Computed values

NaBi(IO3)4 (Cc) was studied in r2SCAN+rVV10, where its magnetization M equals 0.00 μB per atom.
Within DFT-r2SCAN, UFe2B2 (I4/mmm) is found to have a magnetization M of 0.27 μB per atom.
half-Heusler NaMgP (F-43m) was studied in r2SCAN+rVV10, where its magnetization M equals 0.00 μB per atom.
Within DFT-r2SCAN, Na3HO (Pm-3m) is found to have a magnetization M of 0.00 μB per atom.
Within DFT-r2SCAN, Th5Sc2Ir3 (P4/mbm) is found to have a magnetization M of 0.00 μB per atom.
Within DFT-HSE06, NaCuO (Cmme) is found to have a magnetization M of 0.00 μB per atom.
ordered Mg0.5Zn0.5O2 (P2/m) was studied in DFT-r2SCAN, where its magnetization M equals 0.00 μB per atom.
Within r2SCAN+rVV10, Mg2IrH3 (Cmc21) is found to have a magnetization M of 0.00 μB per atom.
SrAu3Hg2 (P6/mmm) was studied in DFT-r2SCAN, where its magnetization M equals 0.00 μB per atom.
Na2Ba(O2)2 (C2/m) was studied in r2SCAN+rVV10, where its magnetization M equals 0.00 μB per atom.
Within DFT-r2SCAN, CaMg2AsN (P4/mmm) is found to have a magnetization M of 0.00 μB per atom.
ordered Ta0.5Nb0.5S3 (Pm) was studied in rev-vdW-DF2, where its magnetization M equals 0.00 μB per atom.
Within DFT-r2SCAN, La3SnN (Pm-3m) is found to have a magnetization M of 0.00 μB per atom.
Within r2SCAN+rVV10, ThGaH (Cmcm) is found to have a magnetization M of 0.00 μB per atom.
Within DFT-HSE06, CuHgSI (Pna21) is found to have a magnetization M of 0.00 μB per atom.
TlPbF3 (R3c) was studied in DFT-r2SCAN, where its magnetization M equals 0.00 μB per atom.